According to B2GP-PLYP-D3(BJ)//ωB97X-D3(BJ), the gas-phase DI channel e⁻ + WOS2 → 2e⁻ + WS2⁺ + O (remark: not checked against measurements; spin-contaminated) has a reaction threshold energy from thermochemistry at 0 K of 14.80 eV.
At the r²SCAN level, C on S's site next to a vacancy of W in 2H-WS2 (P63/mmc) (2H polytype, at the measured lattice, charge 0) (remark: such values missed their lab check, which had only other elements) shows a S 2p binding energy shift relative to defect-free bulk in the initial-state approximation (single atom 1.5 Å from the defect centre) of 0.99 eV, a S 2p binding energy shift relative to defect-free bulk in the initial-state approximation (single atom 2.2 Å from the defect centre) of -0.27 eV, an initial-state S 2p core-level binding-energy shift relative to the perfect crystal (single atom 2.5 Å from the defect center, lower value of the 2 inequivalent sites at that distance) of -0.95 eV, an initial-state ΔEB(S 2p) w.r.t. perfect crystal (one atom at r = 2.5 Å from defect center, higher-valued of 2 site types at this r) of 1.02 eV, a S 2p binding energy shift relative to defect-free bulk in the initial-state approximation (single atom 2.8 Å from the defect centre) of 0.89 eV and an initial-state W 4f BE shift vs. the perfect crystal (avg. of 2 atoms, 3.0 Å from defect center) of -0.32 eV.